DFT results

trigonal MoSiO<sub>2</sub> in P3m1, pressure: 2 GPa
functional: PBEsol+DMFT
long-time d-shell moment in the paramagnet (maximum over sites): 0.108 μB
maximum short-time (τ = 0) d-shell moment: 1.622 μB
mass enhancement factor: 1.098